Simulation summary

With RPBE, we obtain for the Σ5 (310)[001] symmetric tilt grain boundary in CsCl-type RhAl containing interstitial C (A = 0.84 nm² per solute) (remark: not checked against measurements) a ΔE_seg for the preferred segregation site, vs an interstitial site in bulk RhAl (<0 = bound) of -2.52 eV.